Relaxed structures from a DFT study of the CsCl-type IrAl(110) / 7 atomic planes of N-terminated rock-salt TaN(111) / CsCl-type IrAl(110) junction

They can include metastable forms and reference structures, such as a clean host or a free molecule. Learned potentials proposed many of the starting structures, and made any amorphous part.

The stack (Al80Ir80N48Ta36), relaxed in r2SCAN under constraints:
244
Lattice="6.064 0 0 0 16.6742 0 0 0 41" pbc="T T F"
Al 0.072 1.219 5.09
Al 3.104 1.219 5.09
Ir 1.588 3.303 5.09
Ir 4.62 3.303 5.09
Al 0.072 5.387 5.09
Al 3.104 5.387 5.09
Ir 1.588 7.471 5.09
Ir 4.62 7.471 5.09
Al 0.072 9.556 5.09
Al 3.104 9.556 5.09
Ir 1.588 11.64 5.09
Ir 4.62 11.64 5.09
Al 0.072 13.724 5.09
Al 3.104 13.724 5.09
Ir 1.588 15.808 5.09
Ir 4.62 15.808 5.09
Ir 1.588 1.219 7.205
Ir 4.62 1.219 7.205
Al 0.072 3.303 7.205
Al 3.104 3.303 7.205
Ir 1.588 5.387 7.205
Ir 4.62 5.387 7.205
Al 0.072 7.471 7.205
Al 3.104 7.471 7.205
Ir 1.588 9.556 7.205
Ir 4.62 9.556 7.205
Al 0.072 11.64 7.205
Al 3.104 11.64 7.205
Ir 1.588 13.724 7.205
Ir 4.62 13.724 7.205
Al 0.072 15.808 7.205
Al 3.104 15.808 7.205
Al 0.072 1.232 9.306
Al 3.104 1.232 9.306
Ir 1.588 3.306 9.324
Ir 4.62 3.31 9.326
Al 0.071 5.395 9.332
Al 3.105 5.395 9.331
Ir 1.588 7.473 9.341
Ir 4.62 7.474 9.335
Al 0.072 9.544 9.329
Al 3.104 9.544 9.329
Ir 1.588 11.629 9.312
Ir 4.62 11.626 9.313
Al 0.072 13.711 9.278
Al 3.104 13.711 9.278
Ir 1.588 15.81 9.288
Ir 4.62 15.81 9.286
Ir 1.588 13.715 11.349
Ir 4.62 13.715 11.347
Ir 1.588 1.212 11.4
Ir 4.62 1.211 11.396
Ir 1.588 5.367 11.425
Ir 4.62 5.394 11.438
Ir 1.588 9.577 11.436
Ir 4.62 9.552 11.446
Al 0.071 15.814 11.393
Al 3.105 15.814 11.393
Al 0.07 3.314 11.496
Al 3.107 3.314 11.496
Al 0.078 7.467 11.513
Al 3.098 7.467 11.513
Al 0.069 11.616 11.476
Al 3.107 11.616 11.476
Ir 1.588 7.466 13.516
Al 0.07 13.729 13.47
Al 3.106 13.729 13.47
Ir 1.588 15.759 13.492
Ir 4.62 15.761 13.492
Al 0.072 1.219 13.605
Al 3.104 1.219 13.605
Ir 1.589 3.287 13.568
Ir 4.621 3.279 13.568
Ir 1.588 11.674 13.596
Ir 4.619 11.677 13.592
Al 0.064 5.366 13.693
Al 3.113 5.366 13.694
Ir 4.62 7.46 13.673
Al 0.061 9.547 13.693
Al 3.115 9.547 13.693
Ta 0.069 15.975 15.793
Ta 3.106 15.975 15.792
Ta 1.588 2.095 15.966
Ta 4.619 2.114 15.961
Ta 1.586 12.712 15.955
Ta 4.618 12.685 15.959
Ta 4.62 7.462 16.254
N 0.063 13.902 16.268
N 3.109 13.902 16.268
N 1.588 0.181 16.681
N 4.62 0.19 16.677
N 0.079 2.984 16.932
N 3.096 2.984 16.932
N 0.061 8.427 16.992
N 3.114 8.426 16.991
N 4.619 5.657 17.085
N 4.62 11.146 17.094
N 1.588 11.164 17.076
N 1.587 5.603 17.159
Ta 0.078 4.652 17.984
Ta 3.096 4.652 17.984
Ta 0.084 10.144 18.016
Ta 3.091 10.143 18.017
Ta 1.588 7.492 18.181
N 1.588 9.52 19.341
N 4.619 3.875 19.414
N 4.62 14.929 19.446
N 1.587 3.939 19.457
N 0.121 6.446 19.46
N 3.054 6.446 19.46
N 4.62 9.503 19.452
N 1.588 14.921 19.457
N 0.073 0.946 19.64
N 3.103 0.946 19.64
N 0.061 11.975 19.586
N 3.115 11.975 19.586
Ta 0.075 13.901 20.204
Ta 3.101 13.901 20.204
Ta 0.121 8.351 20.371
Ta 3.054 8.351 20.37
Ta 4.62 0.047 20.509
Ta 1.587 0.082 20.572
Ta 0.058 2.769 20.704
Ta 3.119 2.768 20.703
Ta 4.619 5.724 20.776
Ta 1.588 11.296 20.859
Ta 4.62 11.296 20.899
Ta 1.588 5.587 20.95
N 1.588 1.918 21.608
N 4.62 1.927 21.615
N 1.588 13.099 21.603
N 4.62 13.125 21.608
N 0.04 4.671 21.667
N 3.136 4.671 21.667
N 4.62 7.535 21.676
N 1.588 7.578 21.695
N 0.073 15.559 21.741
N 3.103 15.559 21.741
N 0.085 10.108 21.83
N 3.09 10.108 21.83
Ta 4.62 9.123 22.983
Ta 1.588 9.146 23.084
Ta 1.588 14.742 23.119
Ta 4.62 14.743 23.103
N 0.066 8.292 24.106
N 3.11 8.292 24.106
N 0.073 13.749 24.089
N 3.103 13.749 24.089
N 1.588 16.438 24.193
N 4.62 16.438 24.195
N 1.588 10.938 24.28
N 4.62 10.957 24.259
N 0.074 2.562 24.476
N 3.104 2.562 24.476
N 1.591 5.529 24.892
N 4.623 5.529 24.902
Ta 0.069 11.966 24.903
Ta 3.107 11.966 24.903
Ta 0.071 0.625 25.154
Ta 3.105 0.625 25.154
Ta 0.075 6.73 25.215
Ta 3.107 6.73 25.215
Ta 1.589 3.458 25.355
Ta 4.621 3.457 25.353
Ir 0.069 12.003 27.44
Ir 3.106 12.003 27.44
Al 1.587 14.117 27.449
Al 4.619 14.119 27.448
Al 1.587 1.559 27.532
Al 4.619 1.559 27.532
Al 1.587 9.892 27.471
Al 4.619 9.889 27.466
Ir 0.071 7.774 27.564
Ir 3.103 7.775 27.563
Ir 0.071 16.174 27.574
Ir 3.103 16.174 27.574
Ir 0.072 3.693 27.657
Ir 3.104 3.693 27.657
Al 1.588 5.716 27.687
Al 4.62 5.716 27.684
Al 1.587 11.994 29.61
Al 4.619 11.994 29.612
Al 1.587 16.142 29.649
Al 4.619 16.142 29.649
Ir 0.071 1.569 29.746
Ir 3.103 1.569 29.746
Al 1.587 7.844 29.677
Al 4.619 7.844 29.677
Ir 0.071 9.916 29.687
Ir 3.103 9.916 29.687
Ir 0.071 14.058 29.693
Ir 3.103 14.058 29.693
Al 1.587 3.64 29.754
Al 4.619 3.641 29.754
Ir 0.071 5.743 29.801
Ir 3.104 5.743 29.801
Al 1.587 1.549 31.837
Al 4.619 1.549 31.837
Ir 0.071 7.839 31.827
Ir 3.103 7.839 31.827
Al 1.587 9.919 31.813
Al 4.619 9.919 31.813
Ir 0.071 11.986 31.804
Ir 3.103 11.986 31.804
Al 1.587 14.062 31.807
Al 4.619 14.062 31.807
Ir 0.071 16.143 31.813
Ir 3.103 16.143 31.813
Ir 0.071 3.647 31.856
Ir 3.103 3.647 31.856
Al 1.587 5.748 31.868
Al 4.619 5.748 31.869
Ir 0.071 1.566 33.936
Ir 3.103 1.566 33.936
Al 1.587 3.65 33.936
Al 4.619 3.65 33.936
Ir 0.071 5.735 33.936
Ir 3.103 5.735 33.936
Al 1.587 7.819 33.936
Al 4.619 7.819 33.936
Ir 0.071 9.903 33.936
Ir 3.103 9.903 33.936
Al 1.587 11.987 33.936
Al 4.619 11.987 33.936
Ir 0.071 14.072 33.936
Ir 3.103 14.072 33.936
Al 1.587 16.156 33.936
Al 4.619 16.156 33.936
Al 1.587 1.566 36.05
Al 4.619 1.566 36.05
Ir 0.071 3.65 36.05
Ir 3.103 3.65 36.05
Al 1.587 5.735 36.05
Al 4.619 5.735 36.05
Ir 0.071 7.819 36.05
Ir 3.103 7.819 36.05
Al 1.587 9.903 36.05
Al 4.619 9.903 36.05
Ir 0.071 11.987 36.05
Ir 3.103 11.987 36.05
Al 1.587 14.072 36.05
Al 4.619 14.072 36.05
Ir 0.071 16.156 36.05
Ir 3.103 16.156 36.05

The stack (Al80Ir80N48Ta36), relaxed in r2SCAN under constraints:
244
Lattice="6.064 0 0 0 16.6742 0 0 0 41" pbc="T T F"
Al 0.072 1.219 5.09
Al 3.104 1.219 5.09
Ir 1.588 3.303 5.09
Ir 4.62 3.303 5.09
Al 0.072 5.387 5.09
Al 3.104 5.387 5.09
Ir 1.588 7.471 5.09
Ir 4.62 7.471 5.09
Al 0.072 9.556 5.09
Al 3.104 9.556 5.09
Ir 1.588 11.64 5.09
Ir 4.62 11.64 5.09
Al 0.072 13.724 5.09
Al 3.104 13.724 5.09
Ir 1.588 15.808 5.09
Ir 4.62 15.808 5.09
Ir 1.588 1.219 7.205
Ir 4.62 1.219 7.205
Al 0.072 3.303 7.205
Al 3.104 3.303 7.205
Ir 1.588 5.387 7.205
Ir 4.62 5.387 7.205
Al 0.072 7.471 7.205
Al 3.104 7.471 7.205
Ir 1.588 9.556 7.205
Ir 4.62 9.556 7.205
Al 0.072 11.64 7.205
Al 3.104 11.64 7.205
Ir 1.588 13.724 7.205
Ir 4.62 13.724 7.205
Al 0.072 15.808 7.205
Al 3.104 15.808 7.205
Al 0.083 1.214 9.301
Al 3.115 1.213 9.301
Ir 1.621 3.296 9.32
Ir 4.653 3.301 9.315
Al 0.104 5.378 9.316
Al 3.136 5.378 9.316
Ir 1.605 7.459 9.3
Ir 4.638 7.459 9.301
Al 0.062 9.56 9.286
Al 3.093 9.56 9.289
Ir 1.556 11.661 9.323
Ir 4.589 11.659 9.322
Al 0.037 13.72 9.345
Al 3.069 13.72 9.345
Ir 1.565 15.797 9.335
Ir 4.597 15.797 9.333
Ir 1.563 9.561 11.343
Ir 4.601 9.56 11.344
Ir 1.616 1.205 11.408
Ir 4.649 1.22 11.396
Ir 1.656 5.371 11.409
Ir 4.689 5.371 11.411
Al 0.13 7.454 11.411
Al 3.161 7.452 11.408
Al 0.178 3.316 11.46
Al 3.207 3.317 11.457
Al 3.014 11.639 11.476
Al 6.047 11.637 11.481
Ir 1.502 13.717 11.494
Ir 4.538 13.716 11.482
Al 3.02 15.78 11.469
Al 6.047 15.783 11.472
Ir 1.724 7.438 13.406
Ir 4.753 7.438 13.404
Al 3.215 1.247 13.517
Al 0.171 1.269 13.514
Ir 1.887 3.338 13.54
Ir 4.908 3.337 13.536
Al 0.004 9.459 13.544
Al 3.044 9.459 13.49
Ir 1.369 11.497 13.537
Ir 4.399 11.503 13.526
Ir 4.416 15.765 13.543
Ir 1.368 15.773 13.574
Al 0.294 5.412 13.721
Al 3.321 5.416 13.721
Al 2.888 13.634 13.761
Al 5.913 13.619 13.773
N 0.885 0.334 15.225
N 3.923 0.213 15.297
N 2.345 8.378 15.423
N 5.384 8.431 15.413
N 2.324 2.726 15.563
N 5.328 2.732 15.559
N 2.551 13.737 15.638
N 0.662 5.563 15.654
N 3.696 5.567 15.654
N 0.97 11.203 15.653
N 4.013 11.215 15.653
N 5.533 13.691 15.655
Ta 5.57 15.629 16.145
Ta 2.314 15.656 16.211
Ta 2.171 4.516 16.39
Ta 5.199 4.515 16.399
Ta 2.449 10.089 16.429
Ta 5.484 10.099 16.512
Ta 3.849 1.701 16.585
Ta 0.809 1.752 16.625
Ta 0.784 7.449 16.722
Ta 3.864 7.448 16.715
Ta 3.998 12.943 16.811
Ta 1.001 12.971 16.831
N 0.921 15.041 17.743
N 2.363 0.847 17.811
N 5.388 0.838 17.795
N 0.793 3.587 17.823
N 3.829 3.589 17.832
N 0.952 9.452 17.832
N 3.94 9.453 17.83
N 3.975 15.014 17.756
N 2.31 6.312 17.874
N 5.345 6.289 17.884
N 2.495 11.907 18
N 5.516 11.938 18.053
Ta 2.417 8.354 18.942
Ta 5.44 8.357 18.936
Ta 2.435 13.94 18.995
Ta 5.532 13.981 19.023
Ta 0.866 16.622 19.192
Ta 3.988 16.558 19.216
Ta 2.386 2.902 19.35
Ta 0.822 5.844 19.308
Ta 3.858 5.84 19.304
Ta 5.403 2.919 19.358
Ta 1.003 11.389 19.407
Ta 3.938 11.423 19.43
N 0.848 1.834 20.032
N 3.888 1.834 20.026
N 2.341 4.647 20.125
N 5.375 4.649 20.146
N 0.89 7.546 20.307
N 3.928 7.54 20.31
N 5.487 10.166 20.296
N 3.981 13.177 20.309
N 2.45 15.735 20.347
N 2.464 10.172 20.355
N 0.937 13.058 20.386
N 5.404 15.729 20.432
Ta 0.934 9.165 21.542
Ta 3.946 9.167 21.543
Ta 0.901 14.795 21.491
Ta 3.957 14.687 21.839
N 2.443 8.385 22.674
N 5.479 8.404 22.661
N 2.433 13.825 22.726
N 5.465 13.821 22.745
N 0.927 11.003 22.84
N 3.955 11.005 22.833
N 0.918 16.499 22.817
N 3.948 16.501 22.822
N 2.438 2.632 23.046
N 5.461 2.631 23.046
N 0.915 5.601 23.478
N 3.956 5.602 23.476
Ta 2.437 12.01 23.48
Ta 5.474 11.999 23.486
Ta 2.421 0.673 23.717
Ta 5.477 0.672 23.719
Ta 2.436 6.822 23.768
Ta 5.469 6.839 23.755
Ta 0.918 3.537 23.913
Ta 3.951 3.55 23.913
Al 0.919 9.951 26.03
Al 3.949 9.95 26.031
Ir 2.435 12.058 26.027
Ir 5.466 12.055 26.03
Al 0.917 14.174 26.011
Al 3.95 14.174 26.025
Al 0.917 1.619 26.11
Al 3.949 1.618 26.118
Ir 2.434 7.833 26.129
Ir 5.466 7.835 26.125
Ir 2.434 3.747 26.223
Ir 5.465 3.745 26.225
Al 0.915 5.775 26.234
Al 3.952 5.776 26.237
Ir 2.431 16.237 26.168
Ir 5.466 16.236 26.168
Al 0.917 7.898 28.243
Al 3.95 7.899 28.243
Al 0.918 12.049 28.185
Al 3.949 12.048 28.186
Al 0.917 16.197 28.23
Al 3.949 16.198 28.229
Ir 2.433 1.629 28.322
Ir 5.466 1.629 28.322
Al 0.918 3.701 28.323
Al 3.949 3.701 28.323
Ir 2.433 9.968 28.261
Ir 5.465 9.967 28.261
Ir 2.433 14.114 28.269
Ir 5.466 14.113 28.269
Ir 2.434 5.8 28.363
Ir 5.466 5.8 28.364
Al 0.917 1.608 30.411
Al 3.949 1.608 30.411
Ir 2.433 3.706 30.427
Ir 5.465 3.706 30.427
Al 0.918 5.805 30.436
Al 3.949 5.805 30.436
Ir 2.433 7.892 30.397
Ir 5.465 7.892 30.397
Al 0.917 9.973 30.384
Al 3.949 9.973 30.384
Ir 2.433 12.04 30.377
Ir 5.465 12.04 30.377
Al 0.917 14.117 30.379
Al 3.949 14.117 30.378
Ir 2.433 16.201 30.388
Ir 5.465 16.201 30.388
Ir 2.433 1.622 32.508
Ir 5.465 1.622 32.508
Al 0.917 3.706 32.508
Al 3.949 3.706 32.508
Ir 2.433 5.791 32.508
Ir 5.465 5.791 32.508
Al 0.917 7.875 32.508
Al 3.949 7.875 32.508
Ir 2.433 9.959 32.508
Ir 5.465 9.959 32.508
Al 0.917 12.043 32.508
Al 3.949 12.043 32.508
Ir 2.433 14.128 32.508
Ir 5.465 14.128 32.508
Al 0.917 16.212 32.508
Al 3.949 16.212 32.508
Al 0.917 1.622 34.622
Al 3.949 1.622 34.622
Ir 2.433 3.706 34.622
Ir 5.465 3.706 34.622
Al 0.917 5.791 34.622
Al 3.949 5.791 34.622
Ir 2.433 7.875 34.622
Ir 5.465 7.875 34.622
Al 0.917 9.959 34.622
Al 3.949 9.959 34.622
Ir 2.433 12.043 34.622
Ir 5.465 12.043 34.622
Al 0.917 14.128 34.622
Al 3.949 14.128 34.622
Ir 2.433 16.212 34.622
Ir 5.465 16.212 34.622

The stack (Al80Ir80N48Ta36), relaxed in r2SCAN under constraints:
244
Lattice="6.064 0 0 0 16.6742 0 0 0 41" pbc="T T F"
Al 0.072 1.219 5.09
Al 3.104 1.219 5.09
Ir 1.588 3.303 5.09
Ir 4.62 3.303 5.09
Al 0.072 5.387 5.09
Al 3.104 5.387 5.09
Ir 1.588 7.471 5.09
Ir 4.62 7.471 5.09
Al 0.072 9.556 5.09
Al 3.104 9.556 5.09
Ir 1.588 11.64 5.09
Ir 4.62 11.64 5.09
Al 0.072 13.724 5.09
Al 3.104 13.724 5.09
Ir 1.588 15.808 5.09
Ir 4.62 15.808 5.09
Ir 1.588 1.219 7.205
Ir 4.62 1.219 7.205
Al 0.072 3.303 7.205
Al 3.104 3.303 7.205
Ir 1.588 5.387 7.205
Ir 4.62 5.387 7.205
Al 0.072 7.471 7.205
Al 3.104 7.471 7.205
Ir 1.588 9.556 7.205
Ir 4.62 9.556 7.205
Al 0.072 11.64 7.205
Al 3.104 11.64 7.205
Ir 1.588 13.724 7.205
Ir 4.62 13.724 7.205
Al 0.072 15.808 7.205
Al 3.104 15.808 7.205
Al 0.072 1.235 9.304
Al 3.104 1.235 9.304
Ir 1.588 3.315 9.328
Ir 4.62 3.315 9.328
Al 0.072 5.397 9.334
Al 3.104 5.397 9.334
Ir 1.588 7.473 9.337
Ir 4.62 7.473 9.337
Al 0.072 9.54 9.327
Al 3.104 9.54 9.328
Ir 1.588 11.62 9.314
Ir 4.62 11.62 9.314
Al 0.072 13.711 9.273
Al 3.104 13.711 9.273
Ir 1.588 15.811 9.285
Ir 4.62 15.811 9.285
Ir 1.588 13.715 11.34
Ir 4.62 13.715 11.34
Ir 1.588 1.216 11.396
Ir 4.62 1.216 11.396
Ir 1.588 5.401 11.448
Ir 4.62 5.401 11.448
Al 0.072 15.818 11.388
Al 3.104 15.818 11.388
Al 0.072 3.316 11.492
Al 3.104 3.316 11.492
Al 0.072 7.464 11.528
Al 3.104 7.464 11.53
Ir 1.588 9.543 11.454
Ir 4.62 9.543 11.454
Al 0.072 11.615 11.464
Al 3.104 11.615 11.464
Al 0.072 13.742 13.458
Al 3.103 13.742 13.455
Ir 1.587 15.765 13.484
Ir 4.619 15.765 13.484
Al 0.072 1.225 13.61
Al 3.104 1.225 13.609
Ir 1.589 3.283 13.566
Ir 4.621 3.283 13.566
Ir 1.588 11.684 13.577
Ir 4.62 11.684 13.577
Al 0.072 5.34 13.693
Al 3.104 5.341 13.691
Ir 1.586 7.455 13.699
Ir 4.623 7.455 13.699
Al 0.072 9.569 13.675
Al 3.104 9.567 13.67
Ta 0.071 16.001 15.789
Ta 3.103 15.999 15.787
Ta 1.584 12.728 15.926
Ta 4.617 12.728 15.926
Ta 1.587 2.157 15.989
Ta 4.621 2.157 15.989
Ta 1.584 7.492 16.237
Ta 4.623 7.492 16.237
N 0.068 13.928 16.241
N 3.1 13.929 16.25
N 1.588 0.22 16.668
N 4.618 0.22 16.668
N 0.071 3.02 16.948
N 0.071 8.499 16.882
N 3.103 8.519 16.86
N 3.103 3.02 16.95
N 1.582 11.164 17.034
N 4.626 11.165 17.034
N 1.588 5.709 17.051
N 4.618 5.709 17.051
Ta 0.071 4.716 18.038
Ta 3.103 4.716 18.023
Ta 3.104 10.311 18.057
Ta 0.071 10.336 18.159
N 1.601 9.351 19.312
N 4.606 9.35 19.312
N 1.588 3.9 19.401
N 4.618 3.9 19.401
N 3.104 11.882 19.446
N 0.071 0.859 19.526
N 3.102 0.867 19.534
N 0.071 6.335 19.533
N 3.103 6.361 19.538
N 0.072 11.924 19.464
N 1.556 14.789 19.474
N 4.652 14.789 19.474
Ta 0.071 8.163 20.243
Ta 3.104 13.872 20.191
Ta 3.103 8.161 20.281
Ta 1.571 0.013 20.435
Ta 4.631 0.013 20.433
Ta 0.072 13.733 20.368
Ta 0.07 2.736 20.634
Ta 3.103 2.704 20.575
Ta 1.637 11.108 20.77
Ta 4.571 11.108 20.77
Ta 1.59 5.557 20.937
Ta 4.617 5.557 20.937
N 1.588 1.839 21.502
N 4.618 1.839 21.502
N 1.576 7.483 21.554
N 4.63 7.483 21.554
N 0.071 4.53 21.696
N 3.103 4.537 21.685
N 0.071 9.957 21.69
N 1.637 13.014 21.681
N 4.571 13.014 21.681
N 3.105 15.522 21.684
N 0.073 15.584 21.728
N 3.104 9.94 21.801
Ta 3.104 11.971 22.957
Ta 1.6 9.322 23.127
Ta 4.607 9.321 23.127
Ta 1.595 14.816 23.161
Ta 4.614 14.816 23.16
N 0.072 8.317 24.049
N 3.105 13.859 23.979
N 3.103 8.3 24.067
N 0.072 13.809 24.059
N 1.577 11.038 24.152
N 4.63 11.038 24.152
N 1.596 16.483 24.208
N 4.613 16.483 24.208
N 0.072 2.604 24.462
N 3.104 2.613 24.459
N 1.583 5.563 24.874
N 4.629 5.563 24.874
Ta 0.072 12.003 24.889
Ta 0.072 0.68 25.182
Ta 3.104 0.698 25.178
Ta 0.074 6.779 25.184
Ta 3.106 6.752 25.188
Ta 1.586 3.49 25.35
Ta 4.623 3.49 25.349
Al 1.588 1.571 27.539
Al 4.619 1.572 27.539
Ir 3.104 7.791 27.547
Al 1.577 9.918 27.451
Al 4.631 9.918 27.451
Ir 0.072 12.005 27.472
Al 1.579 14.099 27.45
Al 4.628 14.099 27.451
Ir 0.072 7.787 27.552
Ir 3.104 11.998 27.629
Ir 0.07 16.186 27.577
Ir 3.103 16.178 27.576
Ir 0.072 3.703 27.651
Ir 3.104 3.705 27.651
Al 1.586 5.735 27.673
Al 4.622 5.735 27.673
Al 1.593 11.997 29.631
Al 4.614 11.997 29.631
Al 1.585 16.15 29.648
Al 4.622 16.15 29.648
Ir 0.072 1.578 29.747
Ir 3.104 1.578 29.743
Al 1.586 3.65 29.75
Al 4.621 3.65 29.75
Al 1.585 7.848 29.668
Al 4.622 7.848 29.668
Ir 0.072 9.912 29.698
Ir 3.104 9.887 29.707
Ir 0.072 14.07 29.706
Ir 3.104 14.096 29.718
Ir 0.072 5.749 29.796
Ir 3.104 5.749 29.794
Al 1.587 1.557 31.838
Al 4.62 1.557 31.838
Ir 0.072 7.838 31.83
Ir 3.104 7.835 31.831
Al 1.588 9.92 31.814
Al 4.62 9.92 31.814
Ir 0.072 11.99 31.809
Ir 3.104 11.99 31.803
Al 1.587 14.068 31.812
Al 4.62 14.069 31.812
Ir 0.072 16.153 31.818
Ir 3.103 16.158 31.82
Ir 0.072 3.654 31.857
Ir 3.104 3.653 31.855
Al 1.588 5.753 31.866
Al 4.62 5.753 31.866
Ir 0.072 1.57 33.938
Ir 3.104 1.57 33.938
Al 1.588 3.654 33.938
Al 4.62 3.654 33.938
Ir 0.072 5.739 33.938
Ir 3.104 5.739 33.938
Al 1.588 7.823 33.938
Al 4.62 7.823 33.938
Ir 0.072 9.907 33.938
Ir 3.104 9.907 33.938
Al 1.588 11.991 33.938
Al 4.62 11.991 33.938
Ir 0.072 14.076 33.938
Ir 3.104 14.076 33.938
Al 1.588 16.16 33.938
Al 4.62 16.16 33.938
Al 1.588 1.57 36.052
Al 4.62 1.57 36.052
Ir 0.072 3.654 36.052
Ir 3.104 3.654 36.052
Al 1.588 5.739 36.052
Al 4.62 5.739 36.052
Ir 0.072 7.823 36.052
Ir 3.104 7.823 36.052
Al 1.588 9.907 36.052
Al 4.62 9.907 36.052
Ir 0.072 11.991 36.052
Ir 3.104 11.991 36.052
Al 1.588 14.076 36.052
Al 4.62 14.076 36.052
Ir 0.072 16.16 36.052
Ir 3.104 16.16 36.052
